First-principles data

PbCdSn2TeSe3 in Pmmm, no. 47 by PET-OMat-S (machine-learned potential) -> max. Γ phonon freq. (computed cell) 130.9 cm^-1, alloy formation enthalpy from the Pmmm parent compounds PbCdSn2Se4 and PbCdSn2Te4 10.17 meV atom⁻¹
C54 RuAl2, Ti_{Ru}, 1 in 8 by HLE17 -> net magnetic moment of the simulation cell (spin only) 3.906 Bohr magnetons, max. atomic spin moment m_s 1.722 Bohr magnetons
Ni6Ge2Si in P-62m, no. 189 by DFT (PBEsol) -> B_0 187 GPa
pyrite-type GeN2, Cl_{N}, 6.25% Cl by MN15 -> calculated largest gap near E_F 4.745 eV, calculated highest occupied to lowest unoccupied eigenvalue gap 4.745 eV
SrCaU2O8 in P2/m, no. 10, neutral v_{O} (site 2 of 4), 24-atom cell, from the pure elements by MACE-MPA-0 (machine-learned potential) -> ΔE_f 2.06 eV
La3HfBi5 in P63/mcm, no. 193, Y_{La}, 1 in 12 by r2SCAN meta-GGA -> substitutional energy 0.71 eV
SrAuBi in F-43m, (110) surface, 7.5 Å film by DFT (PBEsol) -> E_vac − E_VBM 3.91 eV
WMo8 in I4/mmm, no. 139, neutral v_{Mo} (next to 6 Mo and 2 W), 27-atom cell, W-rich by r2SCAN meta-GGA (remark: doubtful) -> ΔE_f 3.38 eV
YTaN2O(110) slab in Pmc21, no. 26, 12.5 Å film by HSEsol -> E_vac − E_CBM 3.09 eV
NbPtCu3Ni in R3m by SevenNet-0 (machine-learned potential) -> Hill shear modulus 52.34 GPa, VRH-averaged elastic modulus E 143.4 GPa, max. Γ phonon freq. (computed cell) 361.6 cm^-1, alloy formation enthalpy from the F-43m parent compounds NbPtCu4 and NbPtNi4 -17.36 meV atom⁻¹, Poisson's ratio (Hill) 0.370, isotropic aggregate V_P 4.703 km s⁻¹
AgIn2PSe2 in I-4m2, no. 119 by r2SCAN+SOC (remark: doubtful: it includes the strain energy of another functional's geometry) -> ΔH_f -0.47 eV per atom
HfZr2TiN4(11-20) slab in P-6m2, no. 187, 7.7 Å film by optB88-vdW (remark: doubtful: it includes the strain energy of another functional's geometry) -> surface energy per unit area 2.74 J m⁻²
ZrSnS4, neutral S_{Sn} in a sheet, 36-atom cell, from the pure elements by DFT (PBEsol) -> ΔE_f 2.56 eV
Co3Pt5(110) slab in P4/mmm, no. 123, 7.6 Å film by MACE-MPA-0 (machine-learned potential) -> surface energy per unit area 2.09 J m⁻²
Sc7TiMo2Al6 in C2, no. 5 by PET-OMAD-S (machine-learned potential) -> V/N 18.2 Å3/atom
CoAu2Zn5 in I4/mmm by DFT (PBEsol) -> B_0 140 GPa